Simulation summary

1. amorphous InGaZnO4 (a-InGaZnO4), In atom (bonded to 5 O; 3.26 Å from the defect) at an O vacancy holding two H (charge 0; as two H on metals; the missing O was bonded to 1 In, 1 Ga and 1 Zn; nearest metals Ga at 1.8 Å, Zn at 2.2 Å, In at 2.3 Å, Zn at 2.8 Å and Ga at 3.6 Å): r2SCAN (remark: such values missed their lab check, which had only other elements; a learned potential made the glass; includes a lasting rearrangement of the glass) nuclear quadrupole interaction constant C_Q(¹¹⁵In) -297 MHz, ηQ 0.40
2. bare copper(111), full inhibitor layer of pyridine (bound by pyridine → C5H4N* + ½ H2), 1.48 nm² supercell, coverage of 4.7 molecules/nm²: rev-vdW-DF2//r²SCAN+rVV10 (remark: r2SCAN+rVV10 missed its lab check on layers' densities and losses; the full layer is unfavourable at 200 °C and 100 Pa) mean ΔEr per molecule -0.08 eV, ΔEr of re-attaching the weakest-held molecule 0.01 eV
3. t-ZrO2:Ba (P42/nmc) with 3.12% Ba on the cation sublattice and 1.56% charge-compensating V_O on the O sublattice, on a (111) polar-phase template at 0% epitaxial strain, in its own energetically favored orientation, one Zr31BaO63 quasirandom configuration: HSE06 on r²SCAN+rVV10 geometries (remark: not checked against measurements) offset of the highest occupied level from that of the polar Pca2_1 film, aligned at the anions -0.03 eV, conduction-band-minimum shift from the polar Pca21 film's value, anion-aligned 0.20 eV
4. NaCl-type Al0.67Sc0.33N with Hf on 6.25% of cation sites, compensated by 2.08% cation-site vacancies, cell and ions relaxed to zero stress, single Al28Sc16Hf3N48 SQS cell: HSE06 on r²SCAN+rVV10 geometries (remark: this method missed its lab check) theoretical energy band gap (counting any defect levels) 2.0 eV
5. reaction Ru(cymene)(chd)(g) + 16 (CH3)2NNH2(g) → Ru(s) + 16 CH3NCH2(g) + 16 HCN(g) + 27 H2(g), chd: 1,3-cyclohexadiene, cymene: p-cymene: r²SCAN+rVV10//rev-vdW-DF2 (remark: this method missed its lab check, putting depositions too far uphill) electronic energy of reaction 35.33 eV, ΔG_rxn (200 °C, each gas at 1 bar) -1.89 eV, ΔG_rxn (300 °C, each gas at 1 bar) -8.00 eV, ΔG_rxn (400 °C, each gas at 1 bar) -14.20 eV
6. amorphous In-Zn mixed oxide with a molar In-to-Zn ratio of 1:3, In atom (bonded to 5 O; 3.84 Å from the defect) at an O vacancy (charge 0; the missing O was bonded to 2 In and 2 Zn; nearest metals In at 1.7 Å, Zn at 2.3 Å, In at 2.5 Å, Zn at 2.6 Å and Zn at 3.1 Å): LAK on r²SCAN geometries (remark: such values missed their lab check, which had only other elements; a learned potential made the glass; it may ionize in a larger cell; includes a lasting rearrangement of the glass) nuclear quadrupole interaction constant C_Q(¹¹⁵In) 227 MHz
7. tetragonal (P4mm) PbTiO3(001) sandwiched between SrO-terminated SrRuO3(001) electrodes under short-circuit conditions, 13 cation planes thick, ending in TiO2, cubic perovskite SrRuO3 strained to fit the film, abrupt single-domain model, polarity named as it started: RPBE on r²SCAN+rVV10 geometries (remark: not checked against measurements; the film lost most of its polarization as it relaxed; sensitive to spin) out-of-plane internal field E_int in the film (positive if parallel to the polarization) -2.0 MV/cm
8. self-trapped holes (a peroxide at charge +2) in amorphous In-Ga-Zn oxide (In:Ga:Zn = 2:1:1), on atoms within a few Å of an O site at the top of the valence band, originally bonded to Zn at 1.90 Å, Ga at 1.97 Å, In at 2.05 Å: r2SCAN (remark: a learned potential made the glass; not checked against measurements, and a related check on crystals missed; one site in one model) E_CBM - E(2+/0) 1.32 eV, E(2+/0) - E_VBM 0.00 eV
9. CH3CHCHC(CH3)O on Al/Sc-terminated Al3Sc(111): detailed balance with unit sticking on rev-vdW-DF2 (remark: this method missed its lab check on binding energies) log10 of the desorption rate constant in s⁻¹ at 200 °C -4.6, log10 of the desorption rate constant in s⁻¹ at 300 °C -0.6, log10 of the desorption rate constant in s⁻¹ at 400 °C 2.3
10. bare cobalt(0001), aniline adsorbed, supercell area of 0.84 nm²: r²SCAN+rVV10 shortest C–Co distance between the molecule and the surface (C in the molecule, Co in the surface) 2.02 angstrom, shortest N–Co distance between the molecule and the surface (N in the molecule, Co in the surface) 2.14 angstrom, max. intramolecular C-C elongation (adsorbed vs. gas phase) 4 %, Bader net charge of the adsorbate -0.48 e
11. perovskite-type CaTiO3, coherent epitaxial (001) film on SrVO3 substrate, space group P21/m, axes apc ≤ bpc: r²SCAN+rVV10 (remark: this method missed its lab check; r2SCAN+rVV10 missed a lab check of how strain shifts anatase's soft mode) frequency of the soft mode polarized along a 48 cm^-1, wavenumber of the soft transverse optical phonon polarised along b 45 cm^-1, c-axis soft-mode frequency 82 cm^-1, proportion of the ionic dielectric response along a arising from the soft phonon 0.90, soft-mode share of the b-axis lattice permittivity 0.98, fractional soft-mode contribution to ε_ion along c 0.91
12. F⁻ formation from gaseous RuF2(OH) by electron-induced ion-pair dissociation, leaving RuF(OH)⁺: CCSD(T)//ωB97X-D3(BJ) (remark: not checked against measurements; a ground state's spin is unsure) thermochemical threshold at 0 K 9.70 eV
13. the reaction PF* → F* + P* on Mo/N-terminated β-Mo2N(001): rev-vdW-DF2 (remark: this method missed its lab check; the saddle is mainly another motion than the bond's breaking) ETS − EIS, with the adsorbed reactant as initial state 0.41 eV
14. surface reaction CH3N_ads → CH2N_ads + H_ads on TiN(100), N/Ti termination: rev-vdW-DF2 (remark: not checked against measurements) ΔE_rxn (species adsorbed separately) 0.76 eV
15. tetragonal (P42/nmc) HfO2 with In on 6.25% of the cation sites and Nb on 6.25% of the cation sites, stress-free, one quasi-random Hf28In2Nb2O64 cell: HSE06 (remark: the same calculation in r2SCAN+rVV10 missed its lab check; the tetragonal cell is distorted, and is tetragonal only on average) one third of the trace of the static dielectric tensor at fixed strain 35.7, smallest principal component of the clamped static dielectric tensor 17.8, second-largest principal static permittivity at constant strain 39.9, largest principal low-frequency dielectric constant, clamped (fixed strain) 49.3
16. bare NiAl(110), B atom (bonded to 3 Cl, and to Ni of the surface) of intact adsorbed BCl3, coverage 1.08 per nm²: r²SCAN on r²SCAN+rVV10 geometries ground-state q_Bader(B) 1.30 e, QTAIM charge of B in the presence of the core hole, including the hole's charge 0.17 e, number of electrons gained by the adsorbate on core-hole formation from Bader analysis, which overestimates the charge transfer 0.92
17. defect complex of an oxygen vacancy and an added nitrogen atom near the a-Al2O3/a-InGaZnO4 heterointerface, within non-crystalline InGaZnO4, 2.5 Å from interface no. 2: HSE06 (remark: one site in one model; a nearby site is lower; a lower state of another sort isn't counted; a lower structure may be missing; includes a wider rearrangement of the stack; not checked against measurements) binding energy of N relative to a free N atom (positive if bound), charge state +2 before and after binding 4.08 eV
18. amorphous Si3N4 with 4.3 NH2 and 4.3 NH per 100 Å² of surface, reaction Ru(dmbd)(CO)3 → Ru(dmbd)(CO)2* + CO (Ru(dmbd)(CO)3 = tricarbonyl(2,3-dimethylbutadiene)ruthenium) at a full inhibitor layer of acetylacetone (enol) (bound by Hacac + NH2* → C5H7O2* + NH3; 3.4 per nm²), less one molecule per cell,, supercell area of 1.16 nm²: optB88-vdW//r²SCAN+rVV10 (remark: not checked against measurements; a higher saddle may lie on the way; a spectator ligand has slipped on or left its metal; from a constrained structure, not a true saddle; its edge-sharing tetrahedra may be unusually reactive; one patch of a glass that a learned potential made; the constraint may raise the top; the slab has a lower form; the true top may be higher) TS energy relative to separated reactants 2.70 eV, activation barrier from the adsorbed state 3.78 eV, shift of the transition-state energy by the inhibitor, inhibited less uninhibited surface, each at its best site 1.94 eV
19. clean (010) face of orthorhombic NiSi (Pnma, shortest axis b), Si atom (in I2Si; bonded to 2 I, and to 2 Si of the surface) of reacted SiI4 (split into I2Si (on Ni and Si) and 2 × I (on Ni and Si)), adsorbate coverage of 0.89 per nm²: r²SCAN ΔSCF on r²SCAN+rVV10 geometries (remark: its lab check passed, but had no case like this; the thin slab distorts; the surface is metastable, as it has a lower form; other products may be lower) Si 2p3/2 core-level binding energy relative to EF (calibrated against one experimental peak) 100.15 eV, Si 2p3/2 CLS relative to the substrate component 0.58 eV, initial-state Si 2p3/2 chemical shift referenced to the substrate signal 0.59 eV, final-state contribution to the Si 2p3/2 core-level shift relative to the substrate peak -0.01 eV
20. gaseous MgEt(OH), name: ethyl(hydroxo)magnesium: ωB97M-V without VV10//ωB97X-D3(BJ) (remark: not checked against measurements) α_iso (static, electronic) 8.29 Å³
21. saddle point for the gas-phase GeCl4 + CH3OH → GeCl3OCH3 + HCl protonolysis reaction, on the singlet potential energy surface: ωB97X-D3(BJ) d(H–Cl) of the forming bond 1.62 angstrom, H–Cl Mayer bond order (forming bond) 0.46
22. dissociation of adsorbed SiF into adsorbed F and adsorbed Si on the Si-terminated CoSi2(111) surface: r²SCAN+rVV10//rev-vdW-DF2 (remark: not checked against measurements) ΔE_rxn (species adsorbed separately) 0.58 eV
23. reaction Rh(acac)(CO)2* + H* → Rh(CO)2* + Hacac* on Si-terminated MnP-type RhSi(011) (axes b < a < c), Hacac: acetylacetone (enol), acac: acetylacetonate: r²SCAN+rVV10//rev-vdW-DF2 (remark: the same calculation in rev-vdW-DF2 missed its lab check; only an estimate, as no saddle converged) ETS − EIS, with the reactants adsorbed separately as the initial state 0.80 eV
24. atomic oxygen incorporated interstitially just below the (111)-oriented Ir surface, O adlayer at 5.2 at./nm² (3 at./cell), most weakly held atom buried at its energetically preferred site 2.15–4.3 Å down, rest of the layer still on the surface: r²SCAN+rVV10 on rescaled rev-vdW-DF2 geometries (remark: the same calculation in rev-vdW-DF2 missed its lab check on pure metals) energy referenced to oxygen adsorbed on the surface 3.77 eV
25. amorphous TiO2 surface with OH groups at a density of 4.1 nm⁻², following the adsorption step Ru(PhEt)(Et-chd) + O-H* → O-Ru(PhEt)(Et-chd·H)*, reaction Ru(PhEt)(Et-chd·H)* + H2 → RuH(PhEt)(Et-chd·H)* + H* (with that H on an atom that held the fragment), 1.46 nm² periodic slab, gas held at 10 Pa: transition-state theory on HSE06-D3(BJ)//r²SCAN+rVV10 (remark: not checked against measurements; a by-product's leaving isn't counted; a lower path may exist; a product has no bond to the surface, and might desorb; one patch of a glass that a learned potential made; other bonds change too; the precursor's own reaction is doubtful; the product can fall back, so it assumes a further step that takes 1 s; with estimated vibrations) log10 of the net rate per site in s⁻¹ at 150 °C, ignoring competing reactions -9.2, log10 of the net rate per site in s⁻¹ at 250 °C, ignoring competing reactions -7.5, log10 of the net rate per site in s⁻¹ at 350 °C, ignoring competing reactions -7.9, log10 of the net rate per site in s⁻¹ at 450 °C, ignoring competing reactions -8.2
26. polar orthorhombic (Pca21) Hf0.5Zr0.5O2 with Al on 6.25% of the cation sites and compensating vacancies on 1.56% of the O sites, (111) film at +1% biaxial strain, one quasi-random Hf15Zr15Al2O63 cell, single domain, axis 1 the long one and 3 along the polarization as counted from fluorite: PBEsol (remark: not checked against measurements) out-of-plane d33,f of a substrate-clamped film -1.79 pm/V
27. single Sb atom on S-deficient freestanding monolayer 1H-MoS2, two neighbouring S atoms removed from the top surface, activated state for permeation through the membrane: r²SCAN+rVV10 height above the mid-plane of the sheet -1.58 angstrom, q_Bader(Sb) 0.72 e, Hirshfeld atomic spin moment, Sb 0.17 μ_B, total magnetic moment 1 μ_B, shortest Sb-S distance 2.39 angstrom, shortest Sb-Mo distance 2.62 angstrom
28. amorphous In-Ga mixed oxide with a molar In-to-Ga ratio of 1:1, O atom (bonded to 3 Ga; 3.48 Å from the defect) at an O vacancy holding two H (charge +2; as one H on metal and a hydroxyl; the missing O was bonded to 1 In and 2 Ga; nearest metals In at 2.0 Å, Ga at 2.2 Å, Ga at 2.2 Å, Ga at 3.2 Å and In at 3.3 Å): r2SCAN (remark: such values missed their lab check; a learned potential made the glass; the structure isn't a minimum in HSE06) ¹⁷O NMR quadrupolar coupling parameter C_Q 5.97 MHz, ηQ 0.16
29. methylated amorphous SiO2 (a model of SiOCH), with 2.8 Si-CH3 and 1.4 OH per nm², carrying the product of O-H* + Ru(dmbd)(CO)3 → O-Ru(CO)3(dmbd·H)*, reaction Ru(CO)3(dmbd·H)* + H2 → RuH(CO)3* + dmbd·H2, supercell area of 1.45 nm²: HSE06-D3(BJ)//r²SCAN+rVV10 (remark: not checked against measurements; a higher saddle may lie on the way; one patch of a glass that a learned potential made; the slab may have a lower form) activation barrier from the adsorbed state 0.91 eV, TS energy relative to separated reactants 0.82 eV
30. pair of neutral Se and La atoms in vacuum, lowest electronic state found, relative to the separated-atom limit: scalar-relativistic CCSD(T) (remark: not checked against measurements; less sure, as one determinant describes the pair poorly) pair interaction energy at an interatomic distance of 0.7 Å 922.0 eV, pair interaction energy at an interatomic distance of 1.5 Å 31.90 eV
31. gaseous La(NH2), name: amidolanthanum: B2GP-PLYP-D3(BJ)//ωB97X-D3(BJ) electronic energy of the triplet state with respect to the singlet state 0.32 eV
32. aqueous cleavage of the Ge-O bond of GeH(GeH3)2-OH (a cluster model of germanium) by H2O2 (keeping its O-O bond), associative pathway, 3 additional explicit waters, etchant concentration 1 mol/L: LC-ωPBE-D3(BJ)/SMD//B3LYP-D4 (remark: this method missed its lab check) Gibbs free energy barrier at 25 °C (largest rise from the reactants or any preceding minimum) 98.6 kJ mol⁻¹, log10 of the Eyring rate constant per bond (s⁻¹) at 25 °C and 1 M etchant -4.5